Simulation summary

Formula, Symmetry, Case, Functional, Remark, Result
tetragonal Pt4TaLa2Si3, P-4m2, -, r2SCAN meta-GGA, -, bulk modulus 157 GPa
Sr3MoO6, C2/m, at 5 GPa, mBEEF, -, calculated band gap 2.75 eV
monoclinic ZnMgO2, C2/m, -1.5% biaxial strain in the (001) plane, GGA-PBEsol, -, "energy relative to the unstrained cell 5.072 meV/atom; mean in-plane stress, positive in tension -5.507 GPa"
MnTiF6, Fm-3m, -, DFT-LDA, doubtful, electron effective mass 2.21 m_e
tetragonal Hg2MgS2Se, I4mm, -, vdW-DF3-opt2, -, volume 21.3 Å³/atom
tetragonal Sn2CoPd9, P4/mmm, -, SevenNet-0 (machine-learned potential), -, lowest optical phonon at the zone centre (negative if imaginary) 54.38 cm⁻¹
rhombohedral IrBO3, R-3c, -, TM, -, electron effective mass 2.18 m_e
triclinic C12H12Cl4CuN2, P-1, -, BEEF-vdW, -, formation energy -0.22 eV/atom
tetragonal CdK2SiTe4, I-42m, I-42m order with 33% unlike pairs, AM05, doubtful: it includes the strain energy of another functional's geometry, energy relative to the I-42m order with 100% unlike pairs 69.96 meV/atom
rhombohedral SiBr3, R-3, -, vdW-DF2, -, calculated band gap 3.42 eV
tetragonal In8NiSc2, P4/mmm, -, MACE-MPA-0 (machine-learned potential), -, elastic constant C44 23.30 GPa; Poisson's ratio (Hill average) 0.322; longitudinal speed of sound in a polycrystal 3.639 km/s; transverse speed of sound in a polycrystal 1.863 km/s; elastic Debye temperature 220.4 K
rhombohedral SrB2PbO6, R-3, -, LAK, doubtful: it includes the strain energy of another functional's geometry, formation energy -2.39 eV/atom